With PET-OMAD-S (machine-learned potential), we obtain for In₃BN₄ [P-43m] a ΔE_f of -0.1 eV atom⁻¹. Calculations on W2MoC3 [P-6m2] with GGA-PBEsol yield a D(E) averaged from about 0.4 eV below to about 0.4 eV above E_F of 0.183 states/eV per atom. With LDA, we obtain for the (010) surface of CoNiGe2 [Pmn21] (16.0 Å film) a WF of 4.7 eV. Calculations on the (100) surface plane of Sr₂CN₂Cl₂ [C2/m] (4.8 Å thick film) with revPBE yield a calculated smallest direct gap of 4.255 eV. Calculations on the (100) surface plane of GeSiO₄ [P-42₁m] (8.6 Å thick film) with r²SCAN (remark: doubtful: it includes the strain energy of another functional's geometry) yield a specific surface energy of 1.3 J m⁻². Calculations on CdHgSSe [R3m] with revPBE+D3(BJ) yield a ΔE_f of -0.4 eV atom⁻¹. With MS2, we obtain for a (110) film of BN (thickness of about 9 Å, with substitution of the outermost B by Al) a calculated energy band gap of 0.4 eV. Calculations on a neutral vacancy on the S sublattice (V_{S}) (site 3 of 4) in Li₄GeSiS₆ [Cm] (36-atom cell, chemical potentials of the pure elements) with GGA-PBE yield an E_f of 2.5 eV. Calculations on a sheet of ScAlSe₃ [P3m1] (thickness 1 layer) with HSEsol yield a calculated energy band gap of 1.8 eV. With GGA-PBEsol, we obtain for a neutral P antisite on the In site (P_{In}) (next to 1 As and 3 P) in In₃P₂As [Imm2] (30-atom cell, chemical potentials of the pure elements) an E_f of 2.2 eV. Calculations on a sheet of Hf₂ZrMoSe₄Te₄ with HSE yield a calculated energy band gap of 0.0 eV. Calculations on a neutral O interstitial in Ti2C [Fd-3m] (24-atom cell, C-rich) with GGA-PBE yield an E_f of -5.7 eV.